First-principles data

NbW2Au3 (P4/mmm), on the lattice of NbW2Ir3
functional: rev-vdW-DF2
density of states N(E) averaged over approximately EF ± 0.2 eV: 0.930 states/eV per atom

HgF2 (Pnma), +3% uniaxial strain along [100]
functional: GGA-PBEsol
elastic strain energy: 1.888 meV/atom
uniaxial stress σ (positive in tension): 1.506 GPa

TiZr₃Ga₂ (Fmm2)
functional: GGA-PBEsol
bulk resistivity at room temperature: 46.4 μΩ·cm

CuPbSeTe (Pmc21), on the lattice of SnPbSeTe
functional: HISS
calculated energy gap: 0.00 eV

SrCa2Zr3N6 (C2/m)
functional: PET-OMat-S (machine-learned potential)
formation energy: -1.51 eV atom⁻¹

Cu₃Rh₂Pt (P3m1)
functional: r²SCAN
e-ph resistivity at 300 K (I ∥ ab): 15.86 μΩ·cm
phonon contribution to the c-axis resistivity at 300 K: 22.84 μΩ·cm
electron-phonon coupling parameter: 0.454
electronic MFP λe (T = 300 K): 4.614 nm

CdZn₂In₂O₆ (R3m), -3% equibiaxial strain in (112̄0)
functional: GGA-PBEsol
lowest zone-center optical phonon frequency (negative if imaginary): 35.35 cm-1

LaYPtGe (Amm2)
functional: optB88-vdW
density of states N(E) averaged over approximately EF ± 0.2 eV: 0.530 states/eV per atom
mean Fermi velocity ⟨vF⟩: 3.144 10⁵ m/s

InGaSe₂Te (Cm)
functional: optPBE-vdW
volume: 29.6 A^3/atom

CGeSi₄ (P3m1)
functional: HSE
stiffness matrix element C44: 69.69 GPa
Voigt-Reuss-Hill Poisson ratio ν_VRH: 0.223
empirically estimated Vickers hardness: 11.04 GPa
polycrystalline longitudinal elastic wave velocity vl: 8.039 km s⁻¹
transverse sound velocity vt of the polycrystalline aggregate: 4.798 km s⁻¹
θD^el: 612.8 K

La3AgO6 (P2/m)
functional: DD-PBE0+SOC
calculated Eg^dir: 2.825 eV

CsKPdGe₂ (P6̄m2)
functional: DSH
calculated Eg^dir: 1.150 eV

CoPdSi (P4/nmm)
functional: r²SCAN+rVV10
density of states N(E) averaged over approximately EF ± 0.4 eV: 0.792 states/eV per atom

SrTa₂S₆ (P3̄1m)
functional: HSE
volume: 24.9 A^3/atom

Nb₂V₂GeSi (P4mm)
functional: HSE
remark: without LO-TO splitting
highest-frequency Γ mode without LO–TO splitting: 424 cm-1

Ba₂SrInN (P4/mmm)
functional: DFT-LDA
density of states N(E) averaged over approximately EF ± 0.2 eV: 1.223 states/eV per atom

Ba4Zn3HgAs4 (P1)
functional: HSE
calculated energy gap: 0.81 eV

Mg₂TiAl (F222)
functional: r²SCAN
total magnetic moment per atom: 0.65 μB per atom

Mg2PbSnSe4 (Pmm2)
functional: GGA-PBEsol
remark: doubtful
one-third of the trace of the high-frequency dielectric tensor: 13.76
n_avg (long-wavelength limit, mean over directions): 3.709

Cs2RbAsF6 (Fm-3m)
functional: HSE
calculated Eg^dir: 5.843 eV

PdNiO₂ (R3̄m)
functional: HSE
lowest zone-center optical phonon frequency (negative if imaginary): -295.7 cm-1

Cd₅S₂Te₃ (Imm2)
functional: HSE
calculated Eg^dir: 1.196 eV

LaNi2PC (Cmcm)
functional: r²SCAN
lowest zone-center optical phonon frequency (negative if imaginary): 105.7 cm-1

Ba2Ta2O7 (Imma), +2.4% shear strain between [001] and [010]
functional: PET-MAD-S 1.6 (machine-learned potential)
elastic strain energy: 2.453 meV/atom
shear stress: 2.244 GPa